Computed values

IGZO (ZnInGaO4) (R3m), La substituting for Zn, ordered model, q = +1, n_def = 1×10²⁰ cm⁻³, without phonon-carrier scattering
functional: r2SCAN + T-matrix and Boltzmann transport
remark: this method missed its lab check on dopants that give free carriers; the defect's scattering is probably a little low; the real, disordered material conducts heat much less well
mode-averaged phonon-defect scattering rate at ν = 0.5 THz: 0.47 ns⁻¹
mode-averaged phonon-defect scattering rate at ν = 1 THz: 16 ns⁻¹
mode-averaged phonon-defect scattering rate at ν = 2 THz: 150 ns⁻¹